First-principles data

Calculations on gaseous IrCp(CO)(SMe2) (name: carbonyl(cyclopentadienyl)(dimethyl sulfide)iridium) with binary-encounter-Bethe (BEB) theory on Hartree-Fock orbitals with an ωB97M-V threshold (remark: not checked against measurements; Hartree-Fock's electronic state may differ from DFT's) yield a maximum total EI cross section of 29.0 Å² and an incident electron energy at maximum ionization cross section of 74 eV.

With binary-encounter-Bethe (BEB) theory on Hartree-Fock orbitals with an ωB97M-V threshold, we obtain for gaseous GeBr4 (name: germanium tetrabromide) (remark: not checked against measurements) a maximum total EI cross section of 18.1 Å² and an incident electron energy at maximum ionization cross section of 62 eV.

Calculations on gaseous InMeEt (name: ethyl(methyl)indium) with binary-encounter-Bethe (BEB) theory on Hartree-Fock orbitals with an ωB97M-V threshold (remark: not checked against measurements) yield a maximum total EI cross section of 13.3 Å² and an incident electron energy at maximum ionization cross section of 71 eV.

With binary-encounter-Bethe (BEB) theory on Hartree-Fock orbitals with an ωB97M-V threshold, we obtain for gaseous ZrCl3(Me-amd) (name: trichloro(N,N'-dimethylacetamidinato)zirconium) (remark: not checked against measurements; Hartree-Fock's electronic state may differ from DFT's) a maximum total EI cross section of 25.9 Å² and an incident electron energy at maximum ionization cross section of 76 eV.

With binary-encounter-Bethe (BEB) theory on Hartree-Fock orbitals with an ωB97M-V threshold, we obtain for gaseous Hhfac (name: hexafluoroacetylacetone (enol)) a maximum total EI cross section of 15.0 Å².

With binary-encounter-Bethe (BEB) theory on Hartree-Fock orbitals with an ωB97M-V threshold, we obtain for gaseous AlH(SH) (name: hydrido(sulfanyl)aluminium) (remark: not checked against measurements) a maximum total EI cross section of 8.14 Å² and an incident electron energy at maximum ionization cross section of 54 eV.

With binary-encounter-Bethe (BEB) theory on Hartree-Fock orbitals with an ωB97M-V threshold, we obtain for gaseous MoFCl5 (name: pentachlorofluoromolybdenum) (remark: not checked against measurements; Hartree-Fock's electronic state may differ from DFT's) a maximum total EI cross section of 18.7 Å² and an incident electron energy at maximum ionization cross section of 78 eV.

Calculations on gaseous Se(OEt) (name: ethoxoselenium) with binary-encounter-Bethe (BEB) theory on Hartree-Fock orbitals with an ωB97M-V threshold (remark: not checked against measurements) yield a maximum total EI cross section of 10.5 Å² and an incident electron energy at maximum ionization cross section of 74 eV.

Calculations on gaseous Rh(PF3)4 (name: tetrakis(trifluorophosphine)rhodium) with binary-encounter-Bethe (BEB) theory on Hartree-Fock orbitals with an ωB97M-V threshold (remark: not checked against measurements; Hartree-Fock's electronic state may differ from DFT's) yield a maximum total EI cross section of 23.6 Å² and an incident electron energy at maximum ionization cross section of 113 eV.

Calculations on gaseous ReBr2 (name: rhenium dibromide) with binary-encounter-Bethe (BEB) theory on Hartree-Fock orbitals with an ωB97M-V threshold (remark: not checked against measurements; Hartree-Fock's electronic state may differ from DFT's) yield a maximum total EI cross section of 12.9 Å² and an incident electron energy at maximum ionization cross section of 62 eV.

Calculations on gaseous BOCl (name: chlorooxoboron) with binary-encounter-Bethe (BEB) theory on Hartree-Fock orbitals with an ωB97M-V threshold (remark: not checked against measurements) yield a maximum total EI cross section of 5.58 Å² and an incident electron energy at maximum ionization cross section of 84 eV.

With binary-encounter-Bethe (BEB) theory on Hartree-Fock orbitals with an ωB97M-V threshold, we obtain for gaseous Ta(O)Me (name: methyloxotantalum) (remark: not checked against measurements; Hartree-Fock's electronic state may differ from DFT's; spin-contaminated) a maximum total EI cross section of 9.63 Å² and an incident electron energy at maximum ionization cross section of 70 eV.

Calculations on gaseous BMe2(AsH3) (name: (arsine)dimethylboron) with binary-encounter-Bethe (BEB) theory on Hartree-Fock orbitals with an ωB97M-V threshold (remark: not checked against measurements) yield a maximum total EI cross section of 13.8 Å² and an incident electron energy at maximum ionization cross section of 64 eV.

Calculations on gaseous ZrMe(OMe) (name: methoxo(methyl)zirconium) with binary-encounter-Bethe (BEB) theory on Hartree-Fock orbitals with an ωB97M-V threshold (remark: not checked against measurements; Hartree-Fock's electronic state may differ from DFT's; a ground state's spin is unsure) yield a maximum total EI cross section of 12.9 Å² and an incident electron energy at maximum ionization cross section of 70 eV.

With binary-encounter-Bethe (BEB) theory on Hartree-Fock orbitals with an ωB97M-V threshold, we obtain for gaseous AlF3(OMe2) (name: (dimethyl ether)trifluoroaluminium) (remark: not checked against measurements) a maximum total EI cross section of 11.1 Å² and an incident electron energy at maximum ionization cross section of 102 eV.

Calculations on gaseous VF4 (name: vanadium tetrafluoride) with binary-encounter-Bethe (BEB) theory on Hartree-Fock orbitals with an ωB97M-V threshold (remark: not checked against measurements; its ionization threshold is unsure; Hartree-Fock's electronic state may differ from DFT's; a structure keeps a stray imaginary mode) yield a maximum total EI cross section of 6.31 Å² and an incident electron energy at maximum ionization cross section of 130 eV.

Calculations on gaseous WO2(NH2)2 (name: diamidodioxotungsten) with binary-encounter-Bethe (BEB) theory on Hartree-Fock orbitals with an ωB97M-V threshold (remark: not checked against measurements; Hartree-Fock's electronic state may differ from DFT's) yield a maximum total EI cross section of 11.2 Å² and an incident electron energy at maximum ionization cross section of 90 eV.

Calculations on gaseous Sc(NCO)3 (name: tris(isocyanato)scandium) with binary-encounter-Bethe (BEB) theory on Hartree-Fock orbitals with an ωB97M-V threshold (remark: not checked against measurements; Hartree-Fock's electronic state may differ from DFT's) yield a maximum total EI cross section of 14.7 Å² and an incident electron energy at maximum ionization cross section of 94 eV.

With binary-encounter-Bethe (BEB) theory on Hartree-Fock orbitals with an ωB97M-V threshold, we obtain for gaseous SiF3Br (name: bromotrifluorosilane) (remark: not checked against measurements; its ionization threshold is unsure) a maximum total EI cross section of 8.12 Å² and an incident electron energy at maximum ionization cross section of 92 eV.

With binary-encounter-Bethe (BEB) theory on Hartree-Fock orbitals with an ωB97M-V threshold, we obtain for gaseous BCl(OtBu) (name: (tert-butoxo)chloroboron) (remark: not checked against measurements) a maximum total EI cross section of 16.1 Å² and an incident electron energy at maximum ionization cross section of 78 eV.

Calculations on gaseous CrBr (name: chromium monobromide) with binary-encounter-Bethe (BEB) theory on Hartree-Fock orbitals with an ωB97M-V threshold (remark: not checked against measurements; Hartree-Fock's electronic state may differ from DFT's) yield a maximum total EI cross section of 8.13 Å² and an incident electron energy at maximum ionization cross section of 59 eV.

Calculations on gaseous XeF3 (name: xenon trifluoride) with binary-encounter-Bethe (BEB) theory on Hartree-Fock orbitals with an ωB97M-V threshold (remark: not checked against measurements; its ionization threshold is unsure) yield a maximum total EI cross section of 6.78 Å² and an incident electron energy at maximum ionization cross section of 104 eV.

Calculations on gaseous ReBr4 (name: rhenium tetrabromide) with binary-encounter-Bethe (BEB) theory on Hartree-Fock orbitals with an ωB97M-V threshold (remark: not checked against measurements; Hartree-Fock's electronic state may differ from DFT's) yield a maximum total EI cross section of 19.1 Å² and an incident electron energy at maximum ionization cross section of 66 eV.

With binary-encounter-Bethe (BEB) theory on Hartree-Fock orbitals with an ωB97M-V threshold, we obtain for gaseous MoCl2(PMe3) (name: dichloro(trimethylphosphine)molybdenum) (remark: not checked against measurements; Hartree-Fock's electronic state may differ from DFT's) a maximum total EI cross section of 23.3 Å² and an incident electron energy at maximum ionization cross section of 70 eV.

With binary-encounter-Bethe (BEB) theory on Hartree-Fock orbitals with an ωB97M-V threshold, we obtain for gaseous CMe (name: methylcarbon) (remark: not checked against measurements) a maximum total EI cross section of 4.96 Å² and an incident electron energy at maximum ionization cross section of 73 eV.

Calculations on gaseous SiMe3(CF3) (name: trimethyl(trifluoromethyl)silane) with binary-encounter-Bethe (BEB) theory on Hartree-Fock orbitals with an ωB97M-V threshold (remark: not checked against measurements) yield a maximum total EI cross section of 15.3 Å² and an incident electron energy at maximum ionization cross section of 86 eV.

With binary-encounter-Bethe (BEB) theory on Hartree-Fock orbitals with an ωB97M-V threshold, we obtain for gaseous CHCl2Br (name: bromodichloromethane) (remark: not checked against measurements) a maximum total EI cross section of 11.9 Å² and an incident electron energy at maximum ionization cross section of 70 eV.

With binary-encounter-Bethe (BEB) theory on Hartree-Fock orbitals with an ωB97M-V threshold, we obtain for gaseous OsO2F2 (name: difluorodioxoosmium) (remark: not checked against measurements; Hartree-Fock's electronic state may differ from DFT's) a maximum total EI cross section of 7.99 Å² and an incident electron energy at maximum ionization cross section of 112 eV.

Calculations on gaseous SeOCl2 (name: dichlorooxoselenium) with binary-encounter-Bethe (BEB) theory on Hartree-Fock orbitals with an ωB97M-V threshold (remark: not checked against measurements) yield a maximum total EI cross section of 10.3 Å² and an incident electron energy at maximum ionization cross section of 78 eV.

With binary-encounter-Bethe (BEB) theory on Hartree-Fock orbitals with an ωB97M-V threshold, we obtain for gaseous AlMe2(OSiMe3) (name: dimethyl(trimethylsiloxo)aluminium) (remark: not checked against measurements) a maximum total EI cross section of 21.7 Å² and an incident electron energy at maximum ionization cross section of 73 eV.

Calculations on gaseous SO (name: sulfur monoxide) with binary-encounter-Bethe (BEB) theory on Hartree-Fock orbitals with an ωB97M-V threshold (remark: not checked against measurements) yield a maximum total EI cross section of 4.42 Å² and an incident electron energy at maximum ionization cross section of 80 eV.

Calculations on gaseous RhCp(PMe3) (name: (cyclopentadienyl)(trimethylphosphine)rhodium) with binary-encounter-Bethe (BEB) theory on Hartree-Fock orbitals with an ωB97M-V threshold (remark: not checked against measurements; Hartree-Fock's electronic state may differ from DFT's; a ground state's spin is unsure) yield a maximum total EI cross section of 29.4 Å² and an incident electron energy at maximum ionization cross section of 72 eV.